Simulation summary

With DFT (PBEsol), we obtain for the band of the antisymmetric N-C stretch of CH3 bonded to N (mixed with the rock of CH3 bonded to N; one mode per cell) at the reacting site after the step O-H* + SiMe2(NMe2)2 → O-SiMe2(NMe2)* + HNMe2 on α-cristobalite SiO₂(101) slab bearing 4.9 single silanols (≡Si-OH) per square nanometer of surface (A_cell = 1.6 nm²) (remark: not checked against measurements; the product may have lower forms) an infrared intensity (per cell, field normal to the surface) of 0.0 km/mol.
Calculations on the band of the skeletal bend at C bonded to C and three F (mixed with the antisymmetric C-F stretch of CF bonded to C and two F; skeletal bend at C bonded to C and two O; the 2nd highest in wavenumber of 4 such; one mode per cell) at the reacting site after the step OH* + CF3COOH → O2CCF3* + H2O on hydroxylated monoclinic HfO2(-111), with 2.3 terminal OH and 2.3 bridging OH per nm² (1.3 nm² cell) with rev-vdW-DF2 (remark: not checked against measurements; the product may have lower forms) yield an infrared intensity (per cell, field normal to the surface) of 0.5 km/mol.
Calculations on the band of the rock of NH2 bonded to Si (mixed with the Si-N stretch of NH2 bonded to Si; the higher in wavenumber of 2 such; 4 modes per cell) at the reacting site after the step N-H* + MoF6 → N-MoF5* + HF on β-Si₃N₄(0001) covered with NH₂ (6.0 nm⁻²) and NH (6.0 nm⁻²) (A_cell = 1.5 nm²) with DFT (PBEsol) (remark: not checked against measurements; other bonds also changed, which the equation doesn't show; the product may have lower forms) yield an infrared intensity (per cell, field normal to the surface) of 16 km/mol.
Calculations on the band of the symmetric C-H stretch of CH3 bonded to N (the lower in wavenumber of 2 such; one mode per cell) at the reacting site after the step Hf(NEtMe)4 → Hf(NEtMe)3* + NEtMe* on Ge(100)-p(2×2) (clean, buckled dimers) (A_cell = 1.3 nm²) with rev-vdW-DF2 (remark: not checked against measurements; the product may have lower forms) yield an infrared intensity (per cell, field normal to the surface) of 36 km/mol.
With r2SCAN+rVV10, we obtain for the band of the C-C stretch of CH3 bonded to C (mixed with the rock of CH3 bonded to C; the higher in wavenumber of 2 such; one mode per cell) at the reacting site after the step Si-H* + Hf(NEtMe)4 → Si-NEtMe* + HfH(NEtMe)3 on H/Si(100)-(2×1) at 1 ML coverage (one H on each dimerized Si) (A_cell = 1.2 nm²) (remark: not checked against measurements; the product may have lower forms) an infrared intensity (per cell, field normal to the surface) of 0.1 km/mol.
With DFT (PBEsol), we obtain for the band of the bend of OH bonded to two Al (the 2nd highest in wavenumber of 3 such; one mode per cell) at the reacting site before the step O-H* + HfCl4 → O-HfCl3* + HCl on amorphous Al₂O₃ slab bearing 7.2 OH per square nanometer of surface (A_cell = 1.1 nm²) (remark: not checked against measurements; one small patch, and a learned potential made the glass; other bonds also changed, which the equation doesn't show; rough, from few k-points) an infrared intensity (per cell, summed over both in-plane directions) of 79 km/mol.
Calculations on the band of the symmetric Mo-O stretch of O bonded to Mo (one mode per cell) at the reacting site after the step O-H* + MoO2Cl2 → O-MoO2Cl* + HCl on amorphous InGaZnO₄ slab bearing 6.9 OH per square nanometer of surface (A_cell = 1.2 nm²) with r2SCAN+rVV10 (remark: not checked against measurements; one small patch, and a learned potential made the glass; the product may have lower forms) yield an infrared intensity (per cell, field normal to the surface) of 31 km/mol.
With DFT (PBEsol), we obtain for the band of the skeletal bend at N bonded to two C and two Mo (mixed with the rock of CH3 bonded to N; symmetric Mo-N stretch of N bonded to two C and two Mo; one mode per cell) at the reacting site before the step NMe2* + H* → HNMe2 (earlier: HNMe2 dissociates at a bond to H) on bare Mo(110) (1.1 nm² cell) (remark: not checked against measurements) an infrared intensity (per cell, field normal to the surface) of 0.0 km/mol.
With DFT (PBEsol), we obtain for the band of the O-H stretch of hydrogen-bonded OH bonded to three Mg (the higher in wavenumber of 2 such; one mode per cell) at the reacting site after the step O-H* + Hf(NMe2)4 → O-Hf(NMe2)3* + HNMe2 on MgO(111) hydroxylated to 13.1 bridging OH per nm² (A_cell = 0.9 nm²) (remark: not checked against measurements; the product may have lower forms; rough, from few k-points) an infrared intensity (per cell, summed over both in-plane directions) of 270 km/mol.
Calculations on the band of the torsion of CH3 bonded to three Ru (one mode per cell) at the reacting site after the step OMe* → O* + CH3* (earlier: OMe is adsorbed alone) on clean (0001) surface of ruthenium (A_cell = 1.0 nm²) with r2SCAN+rVV10 (remark: not checked against measurements; the product may have lower forms) yield an infrared intensity (per cell, field normal to the surface) of 0.0 km/mol.